Crystal  Symmetry  System  Theory  Remark  Result  measured
HfMo3  P4/mmm  -  hybrid DFT (HSE06)  -  volume 16.5 Å³ per atom  -
TbY2AuZn2  P-3m1  -  MACE-MPA-0 (machine-learned potential)  -  volume 23.2 Å³ per atom  -
kesterite Cu2NiGeS4  -  -  PET-OMat-S (machine-learned potential)  -  lowest optical phonon at the zone centre (negative if imaginary) 80.98 cm⁻¹  -
L12 Mn3Ge  -  [001] axis strained uniaxially by -1.2%  r2SCAN+SOC  -  magnetic moment 2.35 μB per atom  unstrained Mn3Ge (D0_22, I4/mmm): saturation moment per atom = 0.23 μB (298 K, composition Mn3.4Ge)
InAl3P2As2  R3m  +2% biaxial strain in the (0001) plane  r2SCAN-L  -  energy relative to the unstrained cell 8.554 meV/atom; mean in-plane stress, positive in tension 3.086 GPa  -
rhombohedral BaTiO3  -  [11-20] axis strained uniaxially by +1%  GLLB-SC  -  calculated band gap 4.23 eV  unstrained BaTiO3 (perovskite, P4mm): band gap = 3.3 eV (approximate)
Ta4NbCN4  P3m1  -  hybrid DFT (HSE06)  -  density of states within about 0.2 eV of the Fermi level 0.180 states/eV per atom  -
Na2CsNbO4  I-42m  -  DFT (r2SCAN)  without LO-TO splitting  highest zone-center phonon 808 cm⁻¹  -